We ran r2SCAN on MgNi<sub>3</sub>Rh<sub>3</sub>P<sub>4</sub> in P-6m2 and found that its average volume per atom is 12.8 Å³/atom.
We ran r2SCAN on SrBi<sub>4</sub>Ti<sub>4</sub>O<sub>15</sub> in Cmc2<sub>1</sub> and found that its average volume per atom is 12.8 Å³/atom.
When Ag<sub>6</sub>MgS<sub>4</sub> in P4<sub>2</sub>/nmc is calculated with r2SCAN, the average volume per atom is 21.5 Å³/atom.
We ran optB86b-vdW on ErSeBr in Pmmn and found that its average volume per atom is 29.8 Å³/atom.